Simulation summary

amorphous indium-zinc oxide (1:3 In:Zn), Zn atom (bonded to 4 O; 2.79 Å from the defect) at an O vacancy with one H 3.2 Å away (charge -1; as H on metal; the missing O was bonded to 4 Zn; the metals nearest to the vacant site are Zn at 1.5 Å, Zn at 1.6 Å, Zn at 2.0 Å, Zn at 2.7 Å and Zn at 3.2 Å); r2SCAN (remark: such values missed their lab check; a learned potential made the glass; it may ionize in a larger cell; metals trap two of the electrons, and in HSE06 such forms are almost never as stable as charge +1); zinc-67 quadrupolar coupling C_Q: 28.0 MHz; quadrupolar asymmetry: 0.71
reaction N2H4* + F* → NH2NH* + HF* on Rh(111) precovered with 9.9 F per nm², surface cell area 1.01 nm²; rev-vdW-DF2; N-H bond length in the transition state (breaking bond): 2.02 angstrom; forming H-F bond distance at the TS: 0.97 angstrom; imaginary frequency of the transition state (magnitude, rigid slab): 456 cm⁻¹; net adsorbate charge at the transition state from Bader analysis: 0.23 e; ΔE_ZPE‡ for the forward reaction: -0.10 eV
CH2CH2I adsorbed on the Mo(110) surface precovered with 1.8 × 10^14 CH2CHCHCH2/cm², surface cell area 1.12 nm²; RPBE//rev-vdW-DF2 (remark: the same calculation in rev-vdW-DF2 missed its lab check on clean surfaces; an adsorbed state may be short-lived; the layer has a lower arrangement that the search missed); E_form (ref. CH4(g), HI(g), H2(g)): 1.85 eV
clean Al(111), adsorbed product of the step OMe* → O* + CH3* (earlier: OMe is adsorbed alone), areal coverage of 0.91 per square nanometer; r2SCAN on r2SCAN+rVV10 geometries (remark: the product may have lower forms); adsorbate-modified work function: 4.16 eV
amorphous gallium-zinc oxide (1:1 Ga:Zn), O atom (bonded to 1 Ga and 2 Zn; 2.34 Å from the defect) at interstitial H (charge -1; as a hydroxyl; nearest metals Zn at 2.4 Å, Ga at 2.4 Å, Zn at 2.4 Å, Zn at 2.6 Å and Ga at 3.2 Å); HSE06 on r2SCAN geometries (remark: such values missed their lab check; a learned potential made the glass; metals trap two of the electrons; includes a lasting rearrangement of the glass; the sign means little, as η is near 1); oxygen-17 quadrupolar coupling C_Q: 3.88 MHz
Co substituting for Ru at the Σ9 (221)[1-10] symmetric tilt grain boundary in CsCl-type RuAl, 1.25 solute atoms per nm²; PBEsol; μ(Co solute): 1.10 μB
the gas-phase protolysis Ni(CH2CHCH2)2 + PH3 → Ni(CH2CHCH2)(PH2) + CH3CHCH2; ωB97X-D3(BJ); entropy of reaction at 298 K and 1 bar: 56.1 J/(mol K); ΣZPE(products) − ΣZPE(reactants): 5.2 kJ mol⁻¹
amorphous indium-gallium oxide (1:1 In:Ga), O atom (bonded to 2 In and 1 Ga; 2.90 Å from the defect) at an O vacancy holding one H (charge +1; as H on metal; the missing O was bonded to 1 In and 2 Ga; nearest metals Ga at 1.9 Å, In at 2.3 Å, Ga at 2.8 Å, In at 3.5 Å and In at 3.6 Å); HSE06 on r2SCAN geometries (remark: such values missed their lab check; a learned potential made the glass); oxygen-17 quadrupolar coupling C_Q: 3.16 MHz
α-quartz silicon(IV) oxide in P3221, no. 154, (Mg_Si–Ge_Si) defect complex, charge -1, spin 1/2, about C1 symmetry, nucleus: O with 1 Si at 1.61 Å and 1 Mg at 1.92 Å, 2.57 Å from the atom with the most spin; HSE06 (remark: HSE06, which gave the structure, may spread the hole too far); integrated p spin density inside the atomic PAW sphere: 0.324 electrons
4H-SiC in P63mc, Mg on Si's site next to interstitial C, 4H polytype, charge -1, spin 1/2, on the quasi-cubic site of Si, about Cs symmetry, nucleus: Si with 4 C at 1.82 to 1.91 Å, 3.28 Å from the atom with the most spin, mean of 2 alike; DD-PBE0 on HSE06 geometries (remark: rough, as it's sensitive to the k-mesh; the isotropic part lacks core polarization); isotropic HFCC of ²⁹Si: -11.8 MHz; axial spin-dipolar term b of the ²⁹Si A-tensor (A∥ = a_iso + 2b): -0.16 MHz
F dopant at the O site of amorphous Ga-Zn-O with cation ratio Ga:Zn = 5:1, on a threefold-coordinated O site with Ga neighbors at 1.81, 1.87 and 1.96 Å in the pristine host; HSE06 (relaxed in HSE06) (remark: a learned potential made the glass; not checked against measurements; one site in one model); Fermi level, counted upwards from the conduction band minimum, at which the ion takes two electrons and parts into a neutral O vacancy and a distant ion (charge +1): -0.15 eV
FeCl2(10-14), reaction Fe* + CH3CN(g) → Fe(CH3CN)* at a top Fe atom (originally bonded to 5 Cl), 1.50 nm² surface cell; RPBE//r2SCAN+rVV10 (remark: not checked against measurements; its electronic state is in doubt); ligand-uptake reaction energy: -0.30 eV
β-trisilicon tetranitride, (Si_N–C_N) defect complex, charge -1, spin 1/2, on the N site with 3 Si at a mean 1.73 Å and the N site with 3 Si at a mean 1.73 Å, about C1 symmetry, nucleus: Si with 4 N at 1.69 to 1.74 Å, 3.05 Å from the atom with the most spin; HSE06 (remark: this charge is never the stable one; the isotropic part lacks core polarization); isotropic HFCC of ²⁹Si: -50.6 MHz; axial spin-dipolar term b of the ²⁹Si A-tensor (A∥ = a_iso + 2b): -2.28 MHz
a single Mg adatom at an A step (with a square microfacet) of Ir(111); transition-state theory on r2SCAN+rVV10 (remark: this method missed its lab check on barriers; only a scale, as the barrier is under 3 kT); rate constant k(250 °C) per path for terrace hops: 2e+11 s⁻¹; rate constant k(400 °C) per path for terrace hops: 3.7e+11 s⁻¹
amorphous gallium-zinc oxide (2:1 Ga:Zn), O atom (neighbours Ga at 1.85 Å (which has 4 O), Ga at 1.88 Å (5 O), Ga at 1.93 Å (4 O); 2.61 Å from the defect) at an O vacancy (charge 0; the missing O was bonded to 2 Ga and 1 Zn; nearest metals Ga at 1.4 Å, Zn at 1.7 Å, Ga at 1.8 Å, Zn at 3.3 Å and Ga at 3.5 Å); LAK on r2SCAN geometries (remark: such values missed their lab check; a learned potential made the glass); oxygen-17 quadrupolar coupling C_Q: 4.61 MHz; quadrupolar asymmetry: 0.29
monoclinic zirconium(IV) oxide, (Ge_Zr–C_O) defect complex, charge +4, at a 3-fold site of O, C1 symmetry, local vibrational mode: the 2nd highest of 3, mainly a stretch of O-C; HSE06 at r2SCAN's lattice (remark: its lab check passed, but had no case like this); harmonic frequency: 1465 cm⁻¹
rutile GeO2 in P42/mnm, Rh on Ge's site, net spin 1 μB at charge 0 and 0 μB at charge -1; DD-r2SCAN (remark: such values missed their lab check); Franck–Condon relaxation energy in charge state 0 after a vertical transition from charge state -1: 0.76 eV; electron–phonon coupling strength (Huang–Rhys factor) in charge state 0, from the geometry of charge state -1: 9.5; energy of the effective phonon mode at charge 0, 1D configuration coordinate for the 0/-1 transition: 74 meV; Franck–Condon relaxation energy in charge state -1 after a vertical transition from charge state 0: 0.78 eV; electron–phonon coupling strength (Huang–Rhys factor) in charge state -1, from the geometry of charge state 0: 9.6; energy of the effective phonon mode at charge -1, 1D configuration coordinate for the 0/-1 transition: 75 meV
rutile tin(IV) oxide in P42/mnm, no. 136, point defect Mo_Sn, μ_tot(q = +2) = 0 μB, μ_tot(q = +1) = 1 μB; r2SCAN (remark: such energies were too low in their lab check); vertical emission energy for radiative electron capture at charge state +2: 0.40 eV; vertical absorption energy for exciting a valence band electron to the defect at charge +2: 1.38 eV
non-crystalline In–Ga–Zn oxide with [In]:[Ga]:[Zn] = 3:2:1, Ga atom (with a share of the trapped electrons; neighbours O at 1.89, 1.91 and 1.91 Å; nearest metal In at 2.68 Å; 1.81 Å from the defect) at an O vacancy holding one H (charge -1; as H on metal; the missing O was bonded to 1 In, 2 Ga and 1 Zn; nearest metals Ga at 1.8 Å, In at 1.9 Å, Ga at 2.3 Å, Zn at 2.3 Å and Ga at 3.5 Å); LAK ΔSCF on r2SCAN geometries (remark: not checked against measurements; a learned potential made the glass; metals trap two of the electrons, and in HSE06 such forms are almost never as stable as charge +1; without the cell's charged background, about 0.2 eV higher per unit of positive charge); Ga 2p BE shift vs. mean Ga BE of the defect-free film: -0.31 eV
an extra Ni atom in amorphous GeSe, charge +2, Fermi level at mid-gap, mean over cells' lowest sites; r2SCAN+rVV10 on r2SCAN geometries (remark: not checked against measurements; a learned potential made the glass); insertion energy relative to bulk Ni: 0.10 eV; solution energy relative to an isolated Ni atom: -4.75 eV
amorphous Ga-Zn oxide (Ga:Zn = 1:5), Zn atom (bonded to 4 O; 3.53 Å from the defect) at an O vacancy (charge 0; the missing O was bonded to 2 Ga and 1 Zn; nearest metals Ga at 1.6 Å, Ga at 1.8 Å, Zn at 2.5 Å, Zn at 3.0 Å and Zn at 3.4 Å); r2SCAN (remark: such values missed their lab check; a learned potential made the glass); zinc-67 quadrupolar coupling C_Q: -11.8 MHz; quadrupolar asymmetry: 0.54
scandium trialuminide in Pm-3m, no. 221, L12 phase, under P = 4 GPa, tensile loading along [111], remaining stress components relaxed, stress and strain referred to the hydrostatically compressed state; r2SCAN; lateral strain ε_lat normal to the plane containing the load axis and [1-10] at 1% longitudinal tensile strain: -0.1 %; lateral strain ε_lat normal to the plane containing the load axis and [1-10] at 2.5% longitudinal tensile strain: -0.4 %; lateral strain ε_lat normal to the plane containing the load axis and [1-10] at 5% longitudinal tensile strain: -0.7 %; lateral strain ε_lat normal to the plane containing the load axis and [1-10] at 7.5% longitudinal tensile strain: -1.0 %; lateral strain ε_lat normal to the plane containing the load axis and [1-10] at 10% longitudinal tensile strain: -1.2 %; lateral strain ε_lat normal to the plane containing the load axis and [1-10] at 12.5% longitudinal tensile strain: -1.3 %
perovskite CaTiO3 with 4 Ca replaced by Ba and 4 Ti by Zr in a supercell of 8 formula units, quasi-random site occupation (one cell), zero-stress geometry; r2SCAN+rVV10 (remark: not checked against measurements; the perovskite cell's tilts and polarity may come from its cation order); E − 0.5 E(perovskite CaTiO3) − 0.5 E(perovskite BaZrO3): 290.8 meV per formula unit
ordered Hf0.5Zr0.5O2 in Pc, no. 7, point defect Fe_Hf, spin-polarized, total moment 4 μB at charge state +2 and 5 μB at charge state +1, not the lowest-energy structure but a metastable one at charge state +2; HSE06 (remark: the same atoms are lower as another defect; may be a broken-symmetry spin state; the spin is unsure; the host also self-traps holes; such energies were too low in their lab check); vertical absorption energy for exciting a valence band electron to the defect at charge +2: 1.61 eV
zinc-blende GaP in F-43m, Sn on P's site, charge +1, spin 1, about C3v symmetry, nucleus: Ga with 3 P at 2.35 Å and 1 Sn at 2.53 Å, 2.53 Å from the atom with the most spin; HSE06 (remark: the ground state is unsure; rough, as it's sensitive to the k-mesh; the isotropic part lacks core polarization); smallest-magnitude principal value of the ⁶⁹Ga hyperfine tensor: -48.1 MHz; ⁶⁹Ga principal hyperfine coupling constant (second largest in magnitude): -48.1 MHz; largest-magnitude principal value of the ⁶⁹Ga hyperfine tensor: -53.3 MHz
Y3Al5O12 garnet, point defect Ce_Al, site 16a, first coordination shell 6 × O, average site–O distance 1.92 Å; HSE06 (remark: not checked against measurements); FWHM at room temperature of the luminescence from hole capture by a centre of charge 0: 0.75 eV
non-crystalline In–Ga–Zn oxide with [In]:[Ga]:[Zn] = 2:1:3, Zn atom (bonded to 4 O at 1.96 to 2.02 Å), defect-free quenched configuration #3; HSE06 on r2SCAN geometries (remark: such values missed their lab check; a learned potential made the glass); zinc-67 quadrupolar coupling C_Q: 21.4 MHz
rutile TiO2, clean (110) surface, ordered monolayer of the thiol C11H25NS (R-SH → RS* + H*, R = 11-aminoundecyl, H* on a surface anion), grafting density 2.61 molecules/nm², 1 per simulation cell; rev-vdW-DF2 (remark: this kind of calculation missed its lab check; sensitive to the slab's thickness; such tilts were far too large); inclination of the molecular tails to the surface normal: 64 °
5-layer stack of H-MoTe2 in AbA CaC BcB CaC AbA stacking, stacking order: bottom → top, anions: uppercase; optB86b-vdW (remark: not checked against measurements); a (fixed at the monolayer value): 3.518 angstrom; electrostatic potential offset between vacuum plateaus (top minus bottom): 0.0 mV; out-of-plane polarization P_2D (positive upward): 0.000 pC/m
reaction Zr(CH3)* → Zr* + CH3* on Al-terminated D023-ZrAl3(110); optB88-vdW//rev-vdW-DF2 (remark: the same calculation in rev-vdW-DF2 missed its lab check; the saddle has no imaginary mode on a rigid slab); energy barrier for the surface reaction from the adsorbed initial state: 0.88 eV
bixbyite In2O3 in Ia-3, Zn on In's site, on the In site with 6 O neighbours at a mean 2.19 Å, net spin 2 μB at charge +1 and 1 μB at charge 0; DD-r2SCAN (remark: the same atoms are lower as another defect; the carrier moves to other atoms on the way, and a lower barrier may exist; the host also self-traps holes; such barriers missed their lab check, and real ones can be far lower); ΔE_b for hole capture, q = 0 (classical, from potential energy curves along the configuration coordinate): 0.03 eV; non-radiative hole-capture barrier by Marcus theory, starting from charge state 0: 0.00 eV
Si(110), with one H on each top Si atom, ordered monolayer of the alkene C12H7F17 (Si-H* + R-CH=CH2 → Si-CH2CH2R*, R = 1H,1H,2H,2H-perfluorodecyl); BEEF-vdW on rev-vdW-DF2 geometries (remark: this kind of calculation missed its lab check); packing density with the lower energy per molecule (2.39 vs. 3.19): 3.19 molecules/nm²